Computed values

threefold-coordinated Ge atom bonded to three Si atoms near the interface of strain-relaxed Si0.75Ge0.25(001) with SiO2, 0.5 Å into the Si0.75Ge0.25 from interface 2, total charge 0, reaction: Ge-H → bare Ge + H in a nearby bond / RPBE (remark: one path at one site in one model; the products have a lower arrangement; the same calculation in HSE06 missed its lab check) / reaction energy (final less initial state): 1.80 eV
V_O defect in the interface region of SiO2 on Si(001), 0.0 Å into the Si from interface 1, total charge 0, reaction: among the atoms of Si-Si + HCl, a step that breaks Si-Si and Cl-H and forms Si-H, Si-H and Si-Cl / HISS (remark: one path at one site in one model; not checked against measurements) / reaction energy (final less initial state): 0.64 eV
N DB with three Ga back bonds near the HfO2/(0001) GaN interface, 1.2 Å into the GaN from interface 2, the N face, (000-1), of GaN against HfO2, total charge +1, reaction: among the atoms of N-H + H on an anion, a step that breaks N-H and O-H and forms N-H and O-H / hybrid DFT (HSE06) (remark: one path at one site in one model; not checked against measurements) / reaction energy (final less initial state): 0.00 eV
an O vacancy near the interface of SiO2 on the polar faces of 4H-SiC, 2.6 Å into the amorphous SiO2 from interface 2, the C face, (000-1), of 4H-SiC against SiO2, total charge 0, reaction: Si-Si + H2O → Si-OH + H-Si / HISS (remark: one path at one site in one model; an end point may not be fully relaxed; the reactants have a lower arrangement; not checked against measurements) / reaction energy (final less initial state): -2.51 eV
regular Hf–O bond near the m-HfO2(001)/a-SiO2 interface, 0.1 Å into the monoclinic HfO2 from interface 2, total charge 0, reaction: among the atoms of Hf-O + H2, a step that breaks Si-O and H-H and forms Si-H, Si-O and O-H / DFT (r2SCAN) (remark: one path at one site in one model; not checked against measurements) / reaction energy (final less initial state): 1.40 eV
Ge•(Si₂Ge) dangling bond near the relaxed Si0.25Ge0.75(001)/SiO2 boundary, 1.4 Å into the Si0.25Ge0.75 from interface 1, total charge 0, reaction: Ge-H → bare Ge + H in a nearby bond / hybrid DFT (HSE06) (remark: one path at one site in one model; this method missed its lab check) / reaction energy (final less initial state): 1.58 eV
regular O atom near the interface of amorphous SiO2 on rutile SnO2(101), 0.8 Å into the amorphous SiO2 from interface 1, total charge +1, reaction: O-H → H on another O, sought towards the channel's middle / hybrid DFT (HSE06) (remark: one path at one site in one model; not checked against measurements) / reaction energy (final less initial state): 0.73 eV
an O vacancy near the interface of amorphous Al2O3 on amorphous SiO2, 5.2 Å into the amorphous Al2O3 from interface 1, total charge 0, reaction: among the atoms of the O vacancy + H2, a step that breaks Al-O, Al-H, Al-H, Al-O, Al-H and Al-O and forms Al-O, Al-O, Al-O and Al-H / hybrid DFT (HSE06) (remark: one path at one site in one model; the products have a lower arrangement; the end differs between HSE06 and r2SCAN; not checked against measurements) / reaction energy (final less initial state): 0.21 eV
Ga dangling bond (back-bonds to two As and one O) near Al2O3 on In0.5Ga0.5As(001) with a cation-terminated surface, 0.5 Å into the In0.5Ga0.5As from interface 2, the lower cation-terminated (001) face of In0.5Ga0.5As against Al2O3, total charge 0, reaction: among the atoms of Ga-H + HCl, a step that breaks Ga-H, Al-O, Al-O and O-H and forms Ga-Cl, In-Cl and H-H / HISS (remark: one path at one site in one model; an end point may not be fully relaxed; the start differs between HSE06 and r2SCAN; not checked against measurements) / reaction energy (final less initial state): -0.71 eV
Si dangling-bond defect of the Si_2O≡Si type near the interface of HfO2 on Si(001), 0.6 Å into the Si from interface 2, the lower (001) face of Si against HfO2, total charge 0, reaction: among the atoms of Si-F + H2O, a step that breaks Si-F, Hf-O, O-Hf, Hf-O and O-H and forms Si-O, O-Hf, O-H, Hf-F and Hf-O / r2SCAN+rVV10 (remark: one path at one site in one model; an end point may not be fully relaxed; the products have a lower arrangement; not checked against measurements) / reaction energy (final less initial state): 1.41 eV
Ga DB (Sb_2O back-bonded) near Al2O3/GaSb(001) with Ga termination, 0.2 Å into the GaSb from interface 1, the upper cation-terminated (001) face of GaSb against Al2O3, total charge 0, reaction: Ga• + HF → Ga-F + H / RPBE (remark: one path at one site in one model; the released atom ends up bonded, not free; an end point may not be fully relaxed; the path dips below its start; the path dips below its end; the reactants have a lower arrangement; the products have a lower arrangement; not checked against measurements) / reaction energy (final less initial state): 0.21 eV